First-principles data

monoclinic BaCuHgF6 (space group C2, monoclinic) was studied in r2SCAN shifted to the HSE06 gap, where its onset of direct absorption at 1 per μm equals 5.77 eV, its computed onset above band gap equals 1.00 eV, its onset of direct absorption at 10 per μm equals 6.69 eV, its direct absorption at 589 nm equals 0.00 per μm and its efficiency of an ideal solar cell 0.5 μm thick by direct absorption equals 0.0 %.
YBi3V4O16 (space group C222) was studied in r2SCAN shifted to the HSE06 gap, where its onset of direct absorption at 1 per μm equals 3.96 eV, its computed onset above band gap equals 0.01 eV, its onset of direct absorption at 10 per μm equals 3.99 eV, its direct absorption at 589 nm equals 0.00 per μm and its efficiency of an ideal solar cell 0.5 μm thick by direct absorption equals 0.0 %.
Within r2SCAN+rVV10 shifted to the HSE06 gap, orthorhombic Rb5PSe4Cl2 (space group Amm2, orthorhombic) is found to have an onset of direct absorption at 1 per μm of 3.48 eV, a computed onset above band gap of 0.62 eV, an onset of direct absorption at 10 per μm of 4.09 eV, a direct absorption at 589 nm of 0.00 per μm and an efficiency of an ideal solar cell 0.5 μm thick by direct absorption of 1.8 %.
Within r2SCAN shifted to the HSE06 gap, monoclinic Si(PO4)(OH) (space group C2/c, monoclinic) is found to have an onset of direct absorption at 1 per μm of 9.09 eV, a computed onset above band gap of 1.18 eV, an onset of direct absorption at 10 per μm of 9.82 eV, a direct absorption at 589 nm of 0.00 per μm and an efficiency of an ideal solar cell 0.5 μm thick by direct absorption of 0.0 %.
Within r2SCAN+rVV10 shifted to the HSE06 gap, orthorhombic C6H6N4NiS2 (space group P212121, orthorhombic) is found to have an onset of direct absorption at 1 per μm of 4.09 eV, a computed onset above band gap of 0.26 eV, an onset of direct absorption at 10 per μm of 4.18 eV, a direct absorption at 589 nm of 0.00 per μm and an efficiency of an ideal solar cell 0.5 μm thick by direct absorption of 0.0 %.
Sr4MgFe2O6S2 (space group P-4m2) was studied in r2SCAN shifted to the HSE06 gap, where its onset of direct absorption at 1 per μm equals 3.77 eV, its computed onset above band gap equals 0.11 eV, its onset of direct absorption at 10 per μm equals 3.86 eV, its direct absorption at 589 nm equals 0.00 per μm and its efficiency of an ideal solar cell 0.5 μm thick by direct absorption equals 0.4 %.
Within r2SCAN+rVV10 shifted to the HSE06 gap, orthorhombic C6H2Br2N2O (space group P212121, orthorhombic) is found to have an onset of direct absorption at 1 per μm of 2.81 eV, a computed onset above band gap of 0.10 eV, an onset of direct absorption at 10 per μm of 2.82 eV, a direct absorption at 589 nm of 0.00 per μm and an efficiency of an ideal solar cell 0.5 μm thick by direct absorption of 6.1 %.
trigonal K2LiRhCl6 (space group P-3m1, trigonal) was studied in r2SCAN+rVV10 shifted to the HSE06 gap, where its onset of direct absorption at 1 per μm equals 3.55 eV, its computed onset above band gap equals 0.25 eV, its onset of direct absorption at 10 per μm equals 4.73 eV, its direct absorption at 589 nm equals 0.00 per μm and its efficiency of an ideal solar cell 0.5 μm thick by direct absorption equals 1.1 %.